Calculated properties

Crystal	Symmetry	Theory	Result
Al3Mg2B10	P6/mmm, no. 191	HSE06	B0 185 GPa
ReW2S6	Cm, no. 8	r2SCAN+D3(BJ)	length of lattice vector a 16.41 Å; cell parameter along the b axis 3.200 Å; lattice parameter c 6.394 Å; density ρ 7.697 g/cm³; average nearest-neighbor distance 2.393 Å; conventional unit-cell parameter β 106.5 degrees